Relaxed structures from a DFT study of these cases:
- Rh in place of one Si atom in the top plane of the Si/Ti-terminated TiSi(210) surface; axes b < c < a
- Rh in place of one Si atom 0.7 Å below the Si/Ti-terminated TiSi(210) surface; axes b < c < a
- Rh in place of one Si atom 3.4 Å below the Si/Ti-terminated TiSi(210) surface; axes b < c < a
- Rh in place of one Si atom 5.0 Å below the Si/Ti-terminated TiSi(210) surface; axes b < c < a

They can include metastable forms, forms that only their symmetry keeps from distorting, and reference structures, such as a clean host or a free molecule. Many lattices were held, and may come from another functional. Learned potentials proposed many of the starting structures, and made any amorphous part.

A slab (1 Rh, 39 Si and 40 Ti atoms), relaxed in rev-vdW-DF2 with the first 24 atoms held:
80
Lattice="10.9641 0 0 -4.5495 8.8918 0 0 0 24" pbc="T T F"
Si 2.249 3.132 5.5
Si 7.063 4.437 5.5
Si -0.026 7.578 5.5
Si 4.788 8.883 5.5
Ti 0.701 1.08 5.642
Ti 4.493 4.382 5.642
Ti -1.574 5.526 5.642
Ti 2.218 8.828 5.642
Ti 3.853 1.25 6.136
Ti 8.75 2.393 6.136
Ti 1.578 5.696 6.136
Ti 6.475 6.839 6.136
Si 6.18 2.338 6.278
Si 0.03 3.644 6.278
Si 3.905 6.785 6.278
Si -2.245 8.089 6.278
Si -0.157 1.901 7.926
Si 4.657 3.206 7.926
Si -2.432 6.347 7.926
Si 2.382 7.652 7.926
Ti 2.087 3.151 8.068
Ti 6.984 4.295 8.068
Ti -0.188 7.597 8.068
Ti 4.709 8.741 8.068
Ti 1.441 0.029 8.573
Ti 6.35 1.152 8.578
Ti -0.833 4.476 8.574
Ti 4.075 5.597 8.573
Si 3.769 1.113 8.693
Si 8.591 2.406 8.699
Si 1.496 5.558 8.697
Si 6.316 6.852 8.698
Si 8.406 0.681 10.368
Si 2.264 1.974 10.367
Si 6.135 5.123 10.365
Si -0.008 6.422 10.368
Ti -0.313 1.919 10.495
Ti 4.586 3.065 10.491
Ti -2.586 6.364 10.491
Ti 2.313 7.516 10.495
Ti 7.745 3.24 10.976
Ti 1.685 4.383 10.972
Ti 5.469 7.687 10.972
Ti -0.589 8.833 10.964
Si -0.885 4.322 11.138
Si 3.924 5.637 11.143
Si -3.164 8.765 11.137
Si 6.192 1.196 11.161
Si -0.136 0.768 12.758
Si 3.76 3.869 12.757
Si -2.406 5.221 12.756
Si 1.481 8.322 12.768
Ti 8.239 0.723 12.96
Ti 2.207 1.806 12.958
Ti 5.967 5.171 12.965
Ti -0.072 6.252 12.951
Ti -0.734 3.152 13.437
Ti 3.064 6.434 13.434
Ti -3.02 7.599 13.434
Ti 5.334 1.98 13.523
Si 7.636 3.171 13.533
Si 1.547 4.336 13.539
Si 5.353 7.603 13.54
Si -0.738 8.763 13.513
Ti -0.189 0.633 15.264
Ti 3.624 3.933 15.253
Ti -2.456 5.097 15.264
Ti 1.302 8.436 15.283
Si 6.199 3.976 15.408
Si -0.952 7.17 15.426
Si 3.914 8.376 15.428
Si 1.327 2.721 15.458
Ti 3.071 0.865 15.664
Ti 7.828 1.92 15.666
Ti 0.68 5.263 15.686
Ti 5.605 6.381 15.699
Si -0.931 3.171 16.101
Si 2.967 6.291 16.108
Si -3.177 7.651 16.104
Rh 5.288 1.843 16.252

A slab (1 Rh, 39 Si and 40 Ti atoms), relaxed in rev-vdW-DF2 with the first 24 atoms held:
80
Lattice="10.9641 0 0 -4.5495 8.8918 0 0 0 24" pbc="T T F"
Si 2.249 3.132 5.5
Si 7.063 4.437 5.5
Si -0.026 7.578 5.5
Si 4.788 8.883 5.5
Ti 0.701 1.08 5.642
Ti 4.493 4.382 5.642
Ti -1.574 5.526 5.642
Ti 2.218 8.828 5.642
Ti 3.853 1.25 6.136
Ti 8.75 2.393 6.136
Ti 1.578 5.696 6.136
Ti 6.475 6.839 6.136
Si 6.18 2.338 6.278
Si 0.03 3.644 6.278
Si 3.905 6.785 6.278
Si -2.245 8.089 6.278
Si -0.157 1.901 7.926
Si 4.657 3.206 7.926
Si -2.432 6.347 7.926
Si 2.382 7.652 7.926
Ti 2.087 3.151 8.068
Ti 6.984 4.295 8.068
Ti -0.188 7.597 8.068
Ti 4.709 8.741 8.068
Ti 1.444 0.029 8.577
Ti 6.351 1.151 8.571
Ti -0.834 4.473 8.575
Ti 4.074 5.597 8.573
Si 3.771 1.113 8.696
Si 8.59 2.407 8.699
Si 1.496 5.556 8.697
Si 6.318 6.854 8.7
Si 8.411 0.679 10.368
Si 2.263 1.975 10.366
Si 6.133 5.124 10.366
Si -0.01 6.425 10.357
Ti -0.315 1.926 10.495
Ti 4.583 3.068 10.493
Ti -2.587 6.365 10.501
Ti 2.313 7.513 10.489
Ti 7.746 3.246 10.979
Ti 1.677 4.381 10.977
Ti 5.471 7.683 10.978
Ti -0.59 8.831 10.975
Si 6.198 1.2 11.139
Si -0.889 4.33 11.149
Si 3.919 5.638 11.141
Si -3.163 8.768 11.141
Si -0.15 0.763 12.758
Si 3.732 3.882 12.755
Si -2.414 5.217 12.783
Si 1.486 8.338 12.759
Ti -0.068 6.276 12.936
Ti 8.239 0.721 12.962
Ti 2.175 1.822 12.961
Ti 5.956 5.16 12.956
Ti 5.332 2.012 13.43
Ti -0.744 3.144 13.435
Ti 3.06 6.442 13.438
Ti -3.049 7.614 13.432
Si 7.632 3.151 13.545
Si 5.347 7.599 13.549
Si -0.736 8.8 13.528
Si 1.524 4.356 13.566
Ti -0.185 0.63 15.278
Ti 3.615 3.908 15.266
Ti -2.496 5.101 15.324
Rh -0.958 7.14 15.336
Ti 1.312 8.34 15.287
Si 1.327 2.72 15.444
Si 6.188 3.914 15.44
Si 3.913 8.358 15.434
Ti 2.926 0.765 15.696
Ti 7.882 1.903 15.689
Ti 0.623 5.333 15.705
Ti 5.587 6.347 15.695
Si 5.237 1.835 16.097
Si -0.915 3.166 16.112
Si 2.984 6.272 16.107
Si -3.216 7.599 16.141

A slab (1 Rh, 39 Si and 40 Ti atoms), relaxed in rev-vdW-DF2 with the first 24 atoms held:
80
Lattice="10.9641 0 0 -4.5495 8.8918 0 0 0 24" pbc="T T F"
Si 2.249 3.132 5.5
Si 7.063 4.437 5.5
Si -0.026 7.578 5.5
Si 4.788 8.883 5.5
Ti 0.701 1.08 5.642
Ti 4.493 4.382 5.642
Ti -1.574 5.526 5.642
Ti 2.218 8.828 5.642
Ti 3.853 1.25 6.136
Ti 8.75 2.393 6.136
Ti 1.578 5.696 6.136
Ti 6.475 6.839 6.136
Si 6.18 2.338 6.278
Si 0.03 3.644 6.278
Si 3.905 6.785 6.278
Si -2.245 8.089 6.278
Si -0.157 1.901 7.926
Si 4.657 3.206 7.926
Si -2.432 6.347 7.926
Si 2.382 7.652 7.926
Ti 2.087 3.151 8.068
Ti 6.984 4.295 8.068
Ti -0.188 7.597 8.068
Ti 4.709 8.741 8.068
Ti 1.436 0.024 8.577
Ti 6.347 1.146 8.575
Ti -0.83 4.481 8.581
Ti 4.075 5.592 8.577
Si 3.768 1.113 8.698
Si 8.589 2.406 8.693
Si 1.498 5.558 8.696
Si 6.312 6.846 8.704
Si 8.408 0.674 10.368
Si 2.26 1.98 10.37
Si 6.159 5.13 10.405
Si 0.004 6.425 10.368
Ti -0.316 1.925 10.498
Ti 4.587 3.07 10.496
Ti -2.559 6.384 10.465
Ti 2.32 7.508 10.491
Ti 7.748 3.204 10.97
Ti 1.674 4.39 10.977
Ti 5.459 7.683 10.975
Ti -0.592 8.832 10.979
Si 6.188 1.19 11.147
Si -3.168 8.773 11.145
Si -0.898 4.337 11.169
Si 3.926 5.634 11.151
Si -0.159 0.755 12.753
Si 3.721 3.864 12.762
Rh -2.477 5.216 12.767
Si 1.474 8.327 12.765
Ti 8.239 0.707 12.963
Ti 2.173 1.81 12.969
Ti 5.918 5.146 13.017
Ti -0.076 6.263 12.966
Ti -3.017 7.587 13.445
Ti 5.335 2.001 13.462
Ti -0.731 3.115 13.461
Ti 3.05 6.443 13.455
Si 7.623 3.134 13.557
Si 1.529 4.339 13.552
Si 5.348 7.596 13.559
Si -0.732 8.795 13.55
Ti -0.202 0.639 15.271
Ti 3.608 3.92 15.28
Ti -2.463 5.085 15.267
Ti 1.336 8.367 15.281
Si 1.328 2.723 15.463
Si 6.187 3.907 15.483
Si -0.944 7.187 15.46
Si 3.917 8.367 15.458
Ti 2.956 0.828 15.71
Ti 7.886 1.906 15.705
Ti 0.686 5.274 15.707
Ti 5.592 6.353 15.714
Si 5.245 1.833 16.133
Si -0.91 3.184 16.128
Si 2.976 6.285 16.128
Si -3.2 7.635 16.119

A slab (1 Rh, 39 Si and 40 Ti atoms), relaxed in rev-vdW-DF2 with the first 24 atoms held:
80
Lattice="10.9641 0 0 -4.5495 8.8918 0 0 0 24" pbc="T T F"
Si 2.249 3.132 5.5
Si 7.063 4.437 5.5
Si -0.026 7.578 5.5
Si 4.788 8.883 5.5
Ti 0.701 1.08 5.642
Ti 4.493 4.382 5.642
Ti -1.574 5.526 5.642
Ti 2.218 8.828 5.642
Ti 3.853 1.25 6.136
Ti 8.75 2.393 6.136
Ti 1.578 5.696 6.136
Ti 6.475 6.839 6.136
Si 6.18 2.338 6.278
Si 0.03 3.644 6.278
Si 3.905 6.785 6.278
Si -2.245 8.089 6.278
Si -0.157 1.901 7.926
Si 4.657 3.206 7.926
Si -2.432 6.347 7.926
Si 2.382 7.652 7.926
Ti 2.087 3.151 8.068
Ti 6.984 4.295 8.068
Ti -0.188 7.597 8.068
Ti 4.709 8.741 8.068
Ti 1.453 0.038 8.576
Ti 6.349 1.155 8.584
Ti -0.831 4.479 8.574
Ti 4.072 5.599 8.593
Si 3.776 1.114 8.7
Si 8.592 2.412 8.701
Si 1.499 5.556 8.707
Si 6.328 6.852 8.681
Si 8.405 0.685 10.37
Si 2.27 1.984 10.38
Si 6.131 5.13 10.372
Si -0.015 6.421 10.376
Ti -0.31 1.919 10.5
Ti 4.591 3.067 10.509
Ti -2.588 6.371 10.495
Ti 2.33 7.492 10.508
Ti 5.522 7.726 10.926
Ti 7.747 3.236 10.984
Ti 1.689 4.396 10.997
Ti -0.585 8.841 10.98
Si -0.887 4.317 11.15
Si -3.138 8.778 11.15
Si 6.2 1.198 11.165
Rh 3.983 5.71 11.259
Si -0.149 0.747 12.767
Si 3.736 3.876 12.785
Si -2.413 5.205 12.767
Si 1.466 8.322 12.773
Ti 8.236 0.713 12.973
Ti 2.183 1.809 12.978
Ti 5.985 5.127 13.014
Ti -0.086 6.244 12.976
Ti 5.332 1.988 13.462
Ti -0.744 3.131 13.459
Ti 3.005 6.412 13.532
Ti -3.031 7.593 13.452
Si 5.319 7.571 13.508
Si 7.631 3.14 13.561
Si 1.519 4.313 13.576
Si -0.743 8.78 13.553
Ti -0.206 0.622 15.277
Ti 3.592 3.913 15.309
Ti -2.482 5.076 15.28
Ti 1.321 8.356 15.293
Si 3.911 8.352 15.446
Si 1.307 2.715 15.472
Si 6.189 3.908 15.482
Si -0.966 7.167 15.459
Ti 2.948 0.82 15.701
Ti 7.877 1.896 15.71
Ti 0.674 5.27 15.713
Ti 5.599 6.353 15.685
Si 5.247 1.823 16.133
Si -0.935 3.178 16.128
Si -3.207 7.627 16.119
Si 2.971 6.277 16.181
